Simulation summary

gallium(III) nitride (GaN), Ru dopant on a Ga site, charge -1, spin 2, about Cs symmetry, nucleus: Ga with 4 N at 1.90 to 1.97 Å, 3.16 Å from the atom with the most spin, mean of 2 alike by r²SCAN on HSE06 geometries (remark: the ground state is unsure) => nuclear quadrupole coupling constant (NQCC) of gallium-69 -12.3 MHz, Voronoi spin population of the atom 0.010 electrons